Calculated properties

According to rev-vdW-DF2, the band of the rock of CH3 bonded to N (mixed with the antisymmetric deformation of CH3 bonded to N; Si-N stretch of N bonded to two C and Si; the highest in wavenumber of 4 such; one mode per cell) at the reacting site after the step O-SiMe3* + SiH(NMe2)3 → O-SiH(NMe2)2* + SiMe3(NMe2) (earlier: SiMe3(NMe2) binds at O-H and loses NMe2 as HNMe2) on α-cristobalite SiO2(101) with 4.9 single silanols per nm² (1.6 nm² cell) (remark: not checked against measurements; the product may have lower forms) has an infrared intensity I_⊥ (per cell, field perpendicular to the surface plane) of 8.5 km/mol.